Computed values

| Formula | Case | Theory | Mean length of the stretching bonds [Å] | Cartesian force constant between the bond's two atoms (along the bond) [eV/Å²] |
|---|---|---|---|---|
| Cl-covered Si(001)-2×1 | band of the Ge-Cl stretch of Cl bonded to Ge (one mode per cell) at the reacting site before the step SiCl2(g) + Cl* → SiCl3* (at a surface Ge atom next to Si), 2.4 nm² cell | r²SCAN+rVV10 | 2.167 | 12.6 |
| OH-terminated α-cristobalite SiO2(101) with 4.9 single Si-OH groups per nm² | band of the antisymmetric Hf-Cl stretch of Cl bonded to Hf (one mode per cell) at the reacting site before the step O-HfCl3* + NH3 → O-HfCl2(NH2)* + HCl (earlier: HfCl4 binds at O-H and loses Cl as HCl), lateral cell size 1.6 nm² | r²SCAN+rVV10 | 2.367 | 12.0 |